CoPt4Ni (P4/mmm)
functional: LDA
magnetic moment: 0.61 μB/atom

TaFeNi2 (I4/mmm)
functional: r²SCAN+rVV10
magnetic moment: 0.57 μB/atom

CoNi3 (R-3m)
functional: PBEsol
magnetic moment: 0.86 μB/atom
measured: Co0.25Ni0.75 (alloy, fcc, Fm-3m): saturation moment per atom 0.876 μB (298 K)

Cs2MoOBr5 (I4mm)
functional: LDA
magnetic moment: 0.11 μB/atom